First-principles data

Task: estimate the r²SCAN result for Pb2ZrO6 (Pbcn).
Answer: bulk elastic modulus 138 GPa

Task: estimate the r²SCAN result for LiCa2LaSeS3 (Pnma).
Answer: bulk elastic modulus 44 GPa

Task: estimate the r²SCAN result for BiSiAsO6 (P312).
Answer: bulk elastic modulus 185 GPa

Q: What does r²SCAN give for Zr2Si2SbTe (P4/nmm)?
A: The bulk elastic modulus is 101 GPa.

Task: estimate the r²SCAN result for Rh3Si (I4/mcm).
Answer: bulk elastic modulus 252 GPa

Task: estimate the r²SCAN result for HfRuIrIn (F-43m).
Answer: bulk elastic modulus 215 GPa

Q: What does r2SCAN+rVV10 give for AgHg2InS4 (I-42m)?
A: The bulk elastic modulus is 62 GPa.

Task: estimate the r²SCAN result for Hf3Sb2 (I4/mmm).
Answer: bulk elastic modulus 98 GPa

Q: What does r²SCAN give for Sr29La2O32 (C2/m)?
A: The bulk elastic modulus is 92 GPa.

Task: estimate the r2SCAN+rVV10 result for CdS2 (P2_1/c).
Answer: bulk elastic modulus 70 GPa

Q: What does r²SCAN give for Ca2Zr3Ge4 (P4_12_12)?
A: The bulk elastic modulus is 90 GPa.

Q: What does r²SCAN give for WNiPt (Pnma)?
A: The bulk elastic modulus is 292 GPa.